[r2SCAN and HSE06] MnZn3S4 [P3m1]: elastic constant (C11) = 113 GPa, elastic constant (C12) = 54.2 GPa, elastic constant (C13) = 46.6 GPa, elastic constant (C33) = 139 GPa, elastic constant (C44) = 24.1 GPa, elastic constant (C14) = -0.3 GPa
[HSE06] zircon-type SmAsO4, electrons as charge carriers: Seebeck coefficient at 600 K (doping 1e+18 per cm³) = -482 μV/K, Seebeck coefficient at 600 K (doping 1e+19 per cm³) = -287 μV/K, Seebeck coefficient at 600 K (doping 1e+20 per cm³) = -117 μV/K